Calculated properties

Compound, Functional, Remark, Allen-Feldman thermal conductivity (100 K) [W/(m K)], Allen-Feldman thermal conductivity (150 K) [W/(m K)], Allen-Feldman thermal conductivity (200 K) [W/(m K)], Allen-Feldman thermal conductivity (250 K) [W/(m K)], Allen-Feldman thermal conductivity (400 K) [W/(m K)], Allen-Feldman thermal conductivity (500 K) [W/(m K)]
"Ge–Se–S glass (28 at.% Ge, 37 at.% Se and 35 at.% S)", r2SCAN+rVV10, a learned potential made the glass; this method failed its lab check; its conductivities tend to be low, 0.127, 0.138, 0.144, 0.147, 0.151, 0.152